Relaxed structures from a DFT study of the aqueous cleavage of the Si-B bond of SiH2(OH)-BH3⁻ (a cluster model of boron-doped silicon) by acid hydrolysis with H3O⁺; 3 further explicit waters

They can include metastable forms and fragments. Learned potentials proposed many of the starting structures.

The reactants' complex (1 B, 15 H, 5 O and 1 Si atoms, singlet), relaxed in B3LYP-D4 in a continuum of water:
22
pbc="F F F"
O -0.593 0.492 -1.778
Si -1.238 1.781 -0.823
B -0.729 1.575 1.087
O 2.051 -0.133 -1.369
O -0.946 -2.074 -0.874
O 1.355 -1.996 0.246
O 0.993 -0.801 2.491
H -0.786 0.524 -2.729
H -0.758 3.024 -1.517
H -2.708 1.768 -1.137
H -1.196 0.516 1.519
H 0.502 1.581 1.181
H -1.204 2.527 1.714
H 1.133 0.179 -1.568
H 2.493 0.619 -0.945
H 1.747 -1.258 -0.357
H 0.408 -2.126 -0.137
H -0.923 -1.147 -1.223
H 1.231 -1.571 1.173
H -1.697 -2.1 -0.26
H 0.455 -1.317 3.112
H 0.41 -0.065 2.193

The products' complex (1 B, 15 H, 5 O and 1 Si atoms, singlet), relaxed in B3LYP-D4 in a continuum of water:
22
pbc="F F F"
O 1.744 -1.748 0.045
Si 1.228 -1.429 -1.503
B -0.551 2.243 -0.895
O -0.937 0.671 1.791
O 1.487 0.021 2.136
O -0.336 -0.905 -1.54
O -1.917 -1.405 0.685
H 1.491 -2.594 0.45
H 2.134 -0.38 -2.004
H 1.263 -2.682 -2.282
H -0.394 3.256 -1.58
H 0.532 1.691 -0.685
H -1.332 1.472 -1.472
H -1.07 2.586 0.184
H 0.065 0.432 1.951
H -0.948 1.389 1.092
H 2.085 0.776 2.021
H 1.678 -0.587 1.382
H -0.503 0.067 -1.445
H -2.867 -1.343 0.495
H -1.384 -0.163 1.367
H -1.467 -1.368 -0.191

The reactants' complex (1 B, 15 H, 5 O and 1 Si atoms, singlet), relaxed in B3LYP-D4 in a continuum of water:
22
pbc="F F F"
O -0.525 -0.204 -1.648
Si -1.421 1.294 -1.274
B -0.996 2.042 0.512
O -1.207 -2.222 -0.302
O 2.012 -0.068 -1.41
O 0.373 -2.009 1.856
O 1.692 0.335 1.262
H -0.81 -1.061 -1.121
H -1.083 2.092 -2.492
H -2.805 0.787 -1.517
H -1.722 3.024 0.687
H -1.219 1.181 1.365
H 0.186 2.402 0.534
H 0.507 -0.161 -1.603
H -0.998 -3.058 -0.746
H -0.637 -2.196 0.518
H 2.075 0.039 -0.427
H 2.446 -0.912 -1.613
H 0.859 -1.16 1.725
H -0.134 -1.887 2.674
H 2.382 0.691 1.845
H 1.025 1.051 1.173

An intermediate (1 B, 15 H, 5 O and 1 Si atoms, singlet), relaxed in B3LYP-D4 in a continuum of water:
22
pbc="F F F"
O -0.879 1.418 -1.495
Si -0.089 2.107 -0.232
B -0.477 1.717 1.924
O 2.187 -1.128 -0.935
O 0.851 -1.755 1.398
O -1.343 -2.516 -0.058
O -0.315 -1.116 -2.119
H -0.683 0.477 -1.761
H -0.488 3.52 -0.277
H 1.349 1.795 -0.296
H -1.492 2.2 2.373
H 0.356 2.579 1.652
H 0.047 0.795 2.509
H -0.871 1.138 0.842
H 2.531 -0.222 -0.941
H -0.609 -2.259 0.558
H 1.401 -1.485 0.621
H 0.635 -0.923 1.849
H -0.782 -1.682 -1.446
H -2.14 -2.105 0.311
H 1.37 -1.094 -1.485
H -0.557 -1.462 -2.992
